Computed values

## orthorhombic barium silicide, silver substituting for silicon (Ag_Si) (site 2 of 3), 1 of 16 replaced
DFT-r2SCAN results
total spin magnetic moment of the cell: 1 μ_B
largest local magnetic moment (spin contribution): 0.100 μ_B

## Hf1 Pd4 Sc3 (11-20) surface in R-3m, t_film = 6.9 Å
DFT-HSE06 results
DOS within ~0.2 eV of E_F: 0.475 states/eV per atom

## Cu5 Rh2 (0 0 1) surface in C2/c, t_film = 10.0 Å
DFT-HSE06 results
remark: doubtful: it includes the strain energy of another functional's geometry
E_surf: 1.86 J/m²

## W2Mo3Se10, Ta substituting for Mo (site 3 of 3) in a sheet, 11.1% Ta
OFR2 results
WF: 5.35 eV

## silicon monotelluride (SiTe) in C2, 2D sheet, 1 monolayer
rVV10 results
CBM depth below vacuum: 3.96 eV

## Hf2 Pt3 Se5 Te5 in Cm, arsenic substituting for selenium (As_Se) (site 1 of 5), 1 of 10 replaced
r2SCAN+D3(BJ) results
DOS within ~0.4 eV of E_F: 0.166 states/eV per atom

## Al4 Cu5 Ni1 in P3m1, indium substituting for aluminum (In_Al) (site 2 of 4), 8.33% In doping
DFT-r2SCAN results
remark: doubtful
total spin magnetic moment of the cell: 1.295 μ_B

## Ir1 Rh1 Ta6 in Pm-3
OFR2 results
remark: doubtful: it includes the strain energy of another functional's geometry
ΔE_mix vs. Pm-3n Ta3Ir and Pm-3n Ta3Rh: 0.588 meV atom⁻¹

## RhZn15 in P312, neutral C interstitial, 48-atom cell
DFT-PBEsol results
DOS within ~0.4 eV of E_F: 0.244 states/eV per atom

## Ba3In2Ge4 in C2/m
DFT-r2SCAN results
cell parameter a: 13.40 Å
unit-cell edge length b: 4.450 Å
lattice parameter c: 9.472 Å
crystallographic density D_x: 5.869 g/cm^3
avg. NN distance r_NN: 2.908 Å
conventional-cell β: 111.0 °

## MoSi2-type Au2Al in I4/mmm, gallium substituting for aluminum (Ga_Al), 1 of 16 replaced
PET-OMAD-S (machine-learned potential) results
substitution energy: 0.72 eV

## Ge2 Se2 Sn1 Te1 (1 0 0) surface in Cmc21, t_film = 8.7 Å
DFT-HSE06 results
calculated min. direct gap: 1.185 eV

## NaBH3 in P-1, neutral H vacancy (site 3 of 3), 60-atom cell
DFT-r2SCAN results
total spin magnetic moment of the cell: 1 μ_B
largest local magnetic moment (spin contribution): 0.115 μ_B

## Ta2W3Mo2 in C2/m, neutral W vacancy (next to 2 Mo, 4 Ta and 2 W), 28-atom cell
DFT-r2SCAN results
DOS within ~0.4 eV of E_F: 0.566 states/eV per atom

## trinickel silicide (Ni3Si) in I4/mmm, neutral vacant nickel site (Vac_Ni) (site 3 of 3), Ni-rich case, periodic cell with 32 atoms
r2SCAN+rVV10 results
remark: doubtful: it includes the strain energy of another functional's geometry
ΔE_f: 1.06 eV

## D0c Pt3Al, cobalt substituting for aluminum (Co_Al), 1 of 8 replaced
N12 results
DOS within ~0.4 eV of E_F: 0.699 states/eV per atom
spin polarization ratio near the Fermi energy: -14.39 %
largest local magnetic moment (spin contribution): 2.069 μ_B

## FeCr2Te4 in C2/m, Bi substituting for Te (5-fold site), 1 in 16
DFT-HSE06 results
DOS within ~0.4 eV of E_F: 0.165 states/eV per atom
spin polarization ratio near the Fermi energy: 51.81 %
total spin magnetic moment of the cell: 37.46 μ_B
largest local magnetic moment (spin contribution): 3.426 μ_B

## Co2 Ru1 Si3 Ti3 in Amm2
DFT-HSE06 results
calculated VBM–CBM gap: 0.00 eV

## Ag2 H1 P1 S4 in P1, silicon substituting for phosphorus (Si_P), 1 of 4 replaced
DFT (LDA) results
calculated widest gap in the density of states around E_F: 1.559 eV
calculated energy of the lowest unoccupied state relative to the highest occupied state: 0.000 eV

## Cr6 Ge6 Nb1 in P6/mmm
DFT-r2SCAN results
volume per atom: 13.5 Å³ per atom

## Sc5PS4 in Immm, (001) surface, 9.1 Å film
optB88-vdW results
DOS within ~0.2 eV of E_F: 0.708 states/eV per atom

## Au1 Cu1 Ga2 O4 in P-6m2, silver substituting for copper (Ag_Cu), 1 of 4 replaced
DFT-r2SCAN results
cell parameter a: 2.987 Å
lattice parameter c: 12.01 Å
mean dopant–neighbour distance over the 2 closest atoms: 2.024 Å
change in cell volume per atom: 1.167 %

## Br2 I2 In2 Sn1 in C2/m
PET-OMat-S (machine-learned potential) results
isotropic shear modulus μ (Hill approximation): 4.22 GPa
Hill Young's modulus E_H: 11.28 GPa
Poisson's ratio (Voigt–Reuss–Hill average): 0.335
longitudinal sound speed in the polycrystalline material: 1.933 km/s
aggregate shear-wave velocity V_S: 0.962 km/s
Debye temperature from elastic wave velocities: 94.27 K

## Ag1 Au1 Ca2 in Fm-3m, lead substituting for gold (Pb_Au), 1 of 8 replaced
DFT (LDA) results
DOS within ~0.4 eV of E_F: 0.595 states/eV per atom